First-principles data

At the r2SCAN meta-GGA level, orthorhombic YNbC₂ in Pnma shows a V/N of 14.0 A^3/atom.
At the r2SCAN meta-GGA level, tetragonal Sc₅ZrIr₄ in P4/mmm shows a PDOS(E_F) of scandium 3d orbitals per eV per atom of Sc of 0.32, a PDOS(E_F) of zirconium 4d orbitals per eV per atom of Zr of 1.85 and a PDOS(E_F) of iridium 5d orbitals per eV per atom of Ir of 0.17.
At the r2SCAN meta-GGA level, tetragonal La₂RuAgC in P4/mmm shows an unscreened Drude ħω_p of 4.27 eV, a minimum Drude plasma frequency over polarization directions of 3.65 eV, a lowest bulk plasmon energy of 7.91 eV, a quasi-static Q_LSPR (−ε_1/ε_2) at 633 nm of 0.29, an opaque-surface solar absorptance α_sol of 46 % and a visible transmittance T_vis at a film thickness of 10 nm of 33 %.
According to r2SCAN meta-GGA, orthorhombic Ni₂SnBi in Pmmn has a reflectance at 450 nm of 54 %, a reflectance at 550 nm of 51 %, a reflectance at 633 nm of 58 % and a reflectance at 650 nm of 59 %.
According to r2SCAN+rVV10, orthorhombic C₆H₅ClIN in P2₁2₁2₁ has a magnitude of the I quadrupole coupling constant of 1803 MHz, an I NQR frequency ν_NQR (highest line) of 540 MHz, a principal component of the electric field gradient at the chlorine site of 34.5 ×10²¹ V/m², a Cl quadrupolar asymmetry parameter η_Q of 0.07, a magnitude of the Cl quadrupole coupling constant of 68.1 MHz and a Cl NQR frequency ν_NQR (highest line) of 34.1 MHz.
At the r2SCAN meta-GGA level, tetragonal BaCu₄Al₈ in I4/mmm shows an E_form of -0.21 eV atom⁻¹.
At the r2SCAN+rVV10 level, tetragonal Ba₂MgAg₃Bi₄ in P4̄m2 shows a mean imaginary part of the interband dielectric function from 800 to 2500 nm of 9.5.
According to r2SCAN shifted to the HSE06 gap, triclinic SrBiO(AsO₄) in P1̄ has a lowest photon energy with direct absorption coefficient α_dir ≥ 1 μm⁻¹ of 4.96 eV, a calculated blueshift of the absorption onset from the bandgap of 0.38 eV, a lowest photon energy with direct absorption coefficient α_dir ≥ 10 μm⁻¹ of 5.25 eV, a direct-transition absorption coefficient α(589 nm) of 0.00 per μm and an ideal solar cell efficiency for a 0.5 μm thick absorber with direct absorption only of 0.0 %.